Simulation summary

Q: What does PBEsol give for tetragonal ordered W0.5Mo0.5Ge0.5Si1.5 [P4mm] (+0.75% biaxial strain in the (001) plane)?
A: The DOS within ~0.4 eV of EF is 0.151 states/eV per atom.

Task: estimate the rMS-RPBEl result for tetragonal Ir1 Mg6 Zn1 [I4/mmm].
Answer: DOS within ~0.4 eV of EF 0.312 states/eV per atom

Task: estimate the SOGGA11 result for trigonal Hf3 Se8 Ta1 [P-3m1].
Answer: DOS within ~0.4 eV of EF 0.239 states/eV per atom

Q: What does OFR2 give for Cd_Mg in monoclinic Ag2 Au5 Mg1 [C2/m] (substitution level 1/4)?
A: The DOS within ~0.4 eV of EF is 0.285 states/eV per atom.

Task: estimate the vdW-DF2 result for In substituting for Ge in V7Ge [Pm-3] (1 in 4).
Answer: DOS within ~0.4 eV of EF 1.114 states/eV per atom

Task: estimate the HSE06 result for LaPt2Ag3 [P6/mmm].
Answer: DOS within ~0.4 eV of EF 0.290 states/eV per atom

Q: What does HSE06 give for Cd_Ga in hexagonal Ga3 Mg2 Pd1 [P6_3/mmc] (substitution level 1/18)?
A: The DOS within ~0.4 eV of EF is 0.237 states/eV per atom.

Q: What does LDA (VWN) give for tetragonal Ga6 Sr1 [P4/mmm]?
A: The DOS within ~0.4 eV of EF is 0.314 states/eV per atom.